Computed values

CoNi2Si6 (space group P-3m1) / GGA-PBE / enthalpy of formation -0.41 eV atom⁻¹
In5GaAs6(0 1 0) slab (space group Cm, monoclinic), 13.0 Å film / GGA-PBE / E_vac − E_VBM 4.81 eV
Ag2SbPS6 (space group Cm, monoclinic) / MS2 (remark: doubtful: it includes the strain energy of another functional's geometry) / E_mix (ref. AgPS3 and AgSbS3, both C2/m) 10.22 meV per atom
Sc3In2N5 (space group C2/m, monoclinic), neutral V_N defect (site 1 of 3), 30-atom cell, from the pure elements / PET-OMat-S (machine-learned potential) / defect formation energy 2.48 eV
Ga2SeS (space group P-3m1, trigonal), freestanding sheet, 2 layers / PBE+D3 / E_vac − E_CBM 3.92 eV
HfZrO4 (space group C2/m, monoclinic), freestanding sheet, 2 layers / GLLB-SC / effective mass of electrons 1.64 m_0
NaAuTe(11-20) slab (space group P63/mmc, hexagonal), 7.1 Å film / GGA-PBE / calculated Eg^dir 1.427 eV
TiPd2Zn (space group P4/mmm, tetragonal) / GGA-PBE / electronic density of states near the Fermi level (within about 0.2 eV) 0.916 states/eV per atom / average band velocity magnitude at EF 2.714 10⁵ m/s
Th2SbO2I (space group P4mm, tetragonal), Se_I defect, 1 in 4 / GGA-PBEsol (remark: doubtful) / substitution energy E_sub -0.37 eV
Th2Ga (space group I4/mcm, tetragonal) / GGA-PBEsol / electronic density of states near the Fermi level (within about 0.4 eV) 1.047 states/eV per atom
GeO2 (space group I41/amd), P substituting for O, 1 in 20 / PBE0@PBE / calculated largest spacing between adjacent energy levels near the Fermi level 2.814 eV / calculated E_LUMO − E_HOMO 2.814 eV / M_tot per cell 1 μ_B / highest spin magnetic moment among all atomic sites 0.338 μ_B; vs lab value: undoped GeO2 (rutile, P42/mnm): optical gap 5.35 eV (direct-allowed transition)
tetragonal HfO2(1 0 0) slab, 7.2 Å film / GGA-PBE / average nearest-neighbor distance 2.029 Å / separation of the film's two opposite outermost atomic planes 5.708 Å / minimum distance between any two atoms 2.012 Å
Se (space group P3121), neutral Se vacancy, 27-atom cell, from the pure elements / PBE+D3(BJ) / defect formation energy 1.30 eV
Fe4CoNi3 (space group Cmmm, orthorhombic), neutral V_Ni defect (next to 2 Co, 8 Fe and 2 Ni), 32-atom cell, from the pure elements / GGA-PBE / defect formation energy 2.03 eV
Ga3AlAs4(0 1 0) slab (space group Cm, monoclinic), 10.2 Å film / GGA-PBE / calculated band-gap energy 1.29 eV; vs lab value: Ga0.75Al0.25As (alloy, F-43m): band gap 1.81 eV (film, 300 K, direct, reflectivity)
LaBiOSe2(1 0 0) slab (space group P4/nmm, tetragonal), 6.2 Å film / GGA-PBEsol / average nearest-neighbor distance 2.535 Å / separation of the film's two opposite outermost atomic planes 4.208 Å / minimum distance between any two atoms 2.237 Å